{"compound": "Ca2ZnGe3", "space_group": "Fddd", "system": "(133) surface", "method": "r²SCAN", "surface formation energy [J m⁻²]": 0.70}
{"compound": "Al4Ga2O9", "space_group": "P-3c1", "system": "(0001) facet", "method": "r²SCAN", "surface formation energy [J m⁻²]": 1.52}
{"compound": "BaCaTe4", "space_group": "P4/nbm", "system": "(112) facet", "method": "r²SCAN", "surface formation energy [J m⁻²]": 0.38}
{"compound": "Ti5CuSb3", "space_group": "P63/mcm", "system": "(0001) surface", "method": "r²SCAN", "surface formation energy [J m⁻²]": 1.43}